crystal  symmetry  case  expt.  theory  remark  result
ordered Mg0.5Zn0.5S0.5Se0.25Te0.25  P1  -3% biaxial strain in the (001) plane  -  DFT-PBE  -  CBM effective mass 0.19 m_0
InGaScAlO6  R3  -1% uniaxial strain along [0001]  -  DFT-PBEsol  doubtful  directionally averaged hole effective mass (harmonic mean) 2.314 m_0
CdCrGeO5  C2/c  -  -  PBE+U  -  volume per atom 12.2 Å3/atom
NbWAl10  P312  -  -  DFT-PBEsol  -  formation energy -0.19 eV/atom
ordered Hf0.5Zr0.5S2  P21/m  -  -  DFT-PBEsol  -  average distance from the S site to its 2 nearest neighbors 2.569 Å
HfO2  P42/nmc  +1.5% biaxial strain in the (001) plane  unstrained HfO2 (amorphous): band gap = 5.7 eV (electron energy loss spectroscopy)  DFT-PBEsol  -  calculated electronic band gap 4.30 eV
GeSn4C  Imm2  -  -  DFT (LDA)  -  formation energy 0.60 eV/atom
ZrNbN2  P3m1  +4.5% shear strain between [11-20] and [1-100]  -  DFT-PBE  -  ⟨dNN⟩ 2.213 Å; minimum first-shell coordination distance d_min of Nb 2.185 Å; maximum first-shell bond length around niobium 2.271 Å